crystal; symmetry; case; method; remark; result
loss of one H atom from adsorbed CH3OH to the Mo(110) surface, leaving CH3O* and H*, at a CO precoverage of 12.5 per nm²; -; lateral cell area: 1.12 nm²; harmonic transition-state theory on rev-vdW-DF2; "this method missed its lab check on clean surfaces' barriers; any barrier to entering the layer is left out"; log10 of the reactive sticking probability at 300 °C, assuming no blocking by the layer -4.4
wurtzite AlN; P6_3mc, no. 186; Y_Al-Mg_Al associate, charge +1, spin 1, about C1 symmetry, nucleus: Al with 4 N at 1.86 to 1.90 Å, 3.31 Å from the atom with the most spin; hybrid DFT (HSE06); the isotropic part lacks core polarization; "²⁷Al isotropic hyperfine coupling constant -14.7 MHz; ²⁷Al anisotropic hyperfine constant b (A∥ = a + 2b) 0.49 MHz"
NbN; P-6m2, no. 187; Pd diffusion by exchange with a vacancy, occupying the Nb lattice site, associated with a missing Nb atom; DFT (r2SCAN); "not checked against measurements; activation energies built on it missed their lab check"; "in-plane migration barrier, (001) plane 2.15 eV; upper bound on the migration barrier for three-dimensional diffusion 3.24 eV; energy of the highest solute–vacancy exchange transition state above the lowest-energy solute–vacancy pair 1.78 eV"
reaction Si2H6* → 2 SiH3* on Si-terminated C54-TiSi2(111) precovered with 15.4 F per nm²; -; lateral cell area: 1.36 nm²; RPBE//rev-vdW-DF2; "the layer has a lower arrangement that the search missed; the surface itself rearranges; counts from the reactant's rearranged layer; the top may be too high, as its layer is in a higher form than the reactant's; may include a further rebuilding of the surface; only an estimate, as no saddle converged"; ETS − E(gas-phase reactant) 3.47 eV